r2SCAN gives an O atom (bonded to 1 In, 2 Ga and 1 Zn; 2.90 Å from the defect) at an O vacancy (charge +2; the missing O was bonded to 1 In, 1 Ga and 1 Zn; nearest metals Zn at 2.3 Å, Zn at 2.8 Å, Ga at 3.0 Å, Ga at 3.0 Å and In at 3.2 Å) in a-InGaZnO4 obtained at a quenching rate of 3 K ps⁻¹ (remark: such values missed their lab check; a learned potential made the glass; the sign means little, as η is near 1) an oxygen-17 quadrupolar coupling C_Q of -2.73 MHz and an EFG tensor asymmetry of 0.90.